Calculated properties

crystal & system & functional & Δr$_{max}$ of the host atoms (due to all F in the cell) [Å] & host deformation energy E$_{def}$ (per cell, all F atoms combined) [eV] \\
\hline
interstitial fluorine impurity just beneath the (10$\bar{1}$0) face of ruthenium & the most weakly bound atom of an adsorbed layer of 10.1 F atoms/nm² (7 per cell), with the others left on the surface, most stable site 2.15 to 4.3 Å deep & rev-vdW-DF2 & 0.67 & 3.44 \\